Computed values

4H-SiC, nearest-neighbor Sc_Si–Si_C pair, 4H polytype, charge 0, spin 1/2, on the quasi-cubic site of C and the quasi-cubic site of Si, about C3v symmetry, nucleus: Si with 3 Si at 2.17 to 2.18 Å and 1 Sc at 2.53 Å, part of the defect and with the most spin | hybrid DFT (HSE06) (remark: the isotropic part lacks core polarization) | ²⁹Si isotropic hf coupling (A_xx + A_yy + A_zz)/3 -133 MHz | A_dip(²⁹Si) (A∥ = A_iso + 2A_dip) -66.5 MHz